Simulation summary

DFT (PBEsol) predicts that the neutral K<sub>i</sub> defect in FrKCl<sub>2</sub> (francium potassium chloride) (space group R-3m) (relative to the pure elements, supercell of 28 atoms) (remark: doubtful) has a formation enthalpy of 1.80 eV. DFT (PBEsol) gives a neutral P vacancy (site 3 of 4) in Ga5Al3N4P4 (space group Pm) (32-atom cell, from the pure elements) a formation enthalpy of 1.82 eV.